Task: estimate the r2SCAN on r2SCAN+rVV10 geometries result for a free-standing (110) film of 2 cation layers cut from tetragonal (P42/nmc) HfO2 (indexed on a 3.6 × 3.6 × 5.2 Å cell, with 2 H2O taken up on each face per 26 Å² cell) (remark: not checked against measurements).
Answer: excess energy over the bulk monoclinic (P21/c) polymorph and free H2O molecules at 0 K -71.0 meV per cation and energy of the parent bulk crystal relative to the bulk monoclinic (P21/c) phase 147.5 meV per cation

Q: What does RPBE on rescaled rev-vdW-DF2 geometries give for one scandium atom incorporated on the silicon sublattice of NiSi at 0.3 Å below the Ni/Si-terminated (111) face (indexed with b < a < c) (remark: the same calculation in rev-vdW-DF2 missed its lab check on pure metals)?
A: The E_sub (Sc replacing Si, solid Sc and Si as references) is -0.97 eV and the energy change on moving the impurity to this site from an equivalent site 4.9 Å below the surface is -1.07 eV.

Task: estimate the optB88-vdW//rev-vdW-DF2 result for the dissociation step *Ru(CO)4 → *Ru(CO)3 + *CO on H/Ru(0001) with 3.9 H atoms per nm² already on the surface (lateral cell area: 1.02 nm²) (remark: the same calculation in rev-vdW-DF2 missed its lab check on clean surfaces' barriers; the search may have missed a lower arrangement of the layer; an earlier saddle may be higher).
Answer: TS energy vs. gas-phase reactant -3.68 eV

Task: estimate the r2SCAN+rVV10 result for Cr/InSe monolayer with one upper-face Se monovacancy (one Cr atom, no substrate) (remark: not checked against measurements).
Answer: ΔE‡ for passage through the sheet from the most stable site 1.24 eV

Task: estimate the r2SCAN+rVV10//rev-vdW-DF2 result for an adlayer of atomic Ti on Si-terminated C54-TiSi2(111) (1.36 nm² cell) (remark: not checked against measurements; lies above a mixture of thinner and denser layers in rev-vdW-DF2; the program warned about an electronic state; may be far too high, as forms that rebuild the surface were set aside).
Answer: integral formation energy per adsorbate at 13.2 nm⁻², Ti(s) reference 0.03 eV

Q: What does ωB97M-V//r2SCAN+rVV10 give for the reaction Ru(chd)(CO)3 → Ru(chd)(CO)2* + CO (Ru(chd)(CO)3 = tricarbonyl(1,3-cyclohexadiene)ruthenium) at a full inhibitor layer of bis(dimethylamino)dimethylsilane (bound by SiMe2(NMe2)2 + H* → SiC4H12N* + C2H7N; 0.7 per nm²) on methylated a-SiO2 (SiOCH model) with 2.8 Si-CH3 and 1.4 OH per nm² (slab cell with a surface area of 1.45 nm²) (remark: not checked against measurements; one patch of a glass that a learned potential made; the slab may have a lower form)?
A: The E(separated products) − E(separated reactants) is 1.05 eV.

Q: What does ωB97M-V/C-PCM//B3LYP-D4 give for the breaking of the Ga-Sb bond in a cluster model of GaSb, Ga(OH)2(H2O)-SbH2, on reaction with H3PO4 in the aqueous phase (explicit solvation by 3 further H2O, 1 mol dm⁻³ etchant, mechanism in which the metal first coordinates the new ligand) (remark: this method missed its lab check; the change with temperature is unreliable; the metal has fewer neighbors than in many solids, so may react far more easily than its film; the metal may hold too few waters; ωB97M-V's barriers on metals are below measured ones)?
A: The log10 of the per-bond transition state theory rate in s⁻¹ at 80 °C in 1 M etchant is -2.0 and the log10 of the per-bond transition state theory rate in s⁻¹ at 160 °C in 1 M etchant is 0.7.

Q: What does PBEsol give for anatase-type TiO2 containing 1 oxygen vacancy and 2 Ti-site Sc for every 12 formula units (minimum-energy configuration among those examined, symmetry P1, at zero applied stress, ideal anatase axes ordered a ≤ b) (remark: not checked against measurements; the cell is polar, so this may be a frozen ferroelectric's response; includes local shifts around the defects)?
A: The ionic contribution to the polarization based on formal charges is 4.3 μC cm⁻².

Q: What does r²SCAN give for a Ga atom (with a share of the trapped electrons; neighbours O at 1.91, 1.92 and 1.95 Å; nearest metal Ga at 2.54 Å; 4.11 Å from the defect) at an O vacancy holding one H (charge -1; as H on metal; the missing O was bonded to 1 In, 1 Ga and 2 Zn; nearest metals Ga at 1.9 Å, In at 2.2 Å, Zn at 2.2 Å, Zn at 2.7 Å and Zn at 3.6 Å) in amorphous InGaZnO4 (cooled at 270 K/ps) (remark: such values missed their lab check; a learned potential made the glass; it may ionize in a larger cell; metals trap two of the electrons, and in HSE06 such forms are almost never as stable as charge +1)?
A: The ⁷¹Ga quadrupole coupling C_Q (eQV_zz/h) is -23.0 MHz and the EFG asymmetry parameter η is 0.26.

Q: What does r2SCAN+rVV10 give for scandium-doped Hf0.5Zr0.5O2, monoclinic P21/c polymorph, 6.25% cation-site substitution, 1.56% of O sites vacant as compensation (cell and ions relaxed to zero stress, single Hf15Zr15Sc2O63 SQS cell)?
A: The unit-cell angle β is 99.3 deg and the volume/cation is 34.65 Å^3.

Q: What does r2SCAN ΔSCF on HSE06 geometries give for an O atom (bonded to 2 Si at 1.59 to 1.60 Å with an angle of 147°; 5.8 Å into the amorphous SiO2 from the interface) in a stack of nitrided SiO2 on Si0.75Ge0.25(110) strained to Si (remark: atoms' shifts narrowly missed their lab check; one small model of the interface)?
A: The O 1s chemical shift from the average binding energy in the bulk-like region of the amorphous SiO2 is -0.08 eV.

Q: What does rev-vdW-DF2 give for HCl on a tetragonal MoSi2(110) surface terminated by both Mo and Si atoms (remark: this method missed its lab check; some starts fell apart, so it may be short-lived)?
A: The adsorption energy (negative values indicate binding) is -0.51 eV.

Task: estimate the r2SCAN+rVV10 result for the reaction HfCl4 → HfCl3* + Cl* at a full inhibitor layer of bis(dimethylamino)dimethylsilane (bound by SiMe2(NMe2)2 → SiC4H12N* + C2H6N*; 1.1 per nm²) on clean TiN(100) (slab cell with a surface area of 1.78 nm²) (remark: not checked against measurements; includes a rearrangement of the surface; its electronic state is in doubt; other bonds change too).
Answer: reaction energy from the separated reactants to the adsorbed products -2.60 eV

Q: What does B3LYP-D4/C-PCM give for the H3O⁺-promoted hydrolysis of the Si–N bond of the Si3N4 model cluster Si(NH2)2(OH)-N(SiH3)2 in water (plus 3 explicit H2O, etchant conc. 1 M, proceeding associatively) (remark: this method missed its lab check; probably overstates the barrier, as another protonated group would leave first; ωB97M-V's Si-N barriers are far below those from measured etch rates)?
A: The Gibbs free energy increase at 25 °C between the two points that define the ωB97M-V barrier is 84.5 kJ mol⁻¹.

Task: estimate the PBEsol result for the band of the wag of PH2 bonded to Ge (one mode per cell) at the reacting site after the step PH3(g) → PH2* + H* (at the two atoms of one dimer (bare Ge and bare Ge)) on clean 2×1-reconstructed Si(001) surface (A_cell = 2.4 nm²) (remark: not checked against measurements; the product may have lower forms; rough, from few k-points).
Answer: I_IR per cell (in-plane, x + y) 68 km/mol

Q: What does RPBE//r2SCAN+rVV10 give for the reaction Al(NMe2)* + F* + HNMe2(g) → Al(NMe2)2* + HF(g) at a top Al atom (originally bonded to 2 O and 2 F) on a-Al2O3 surface, F surface density 7.2 nm⁻² (A = 1.11 nm² per surface cell) (remark: not checked against measurements; a state may be metastable; one patch of a glass that a learned potential made; the surface is metastable, as it has a lower form)?
A: The reaction energy of the ligand's uptake is 1.17 eV.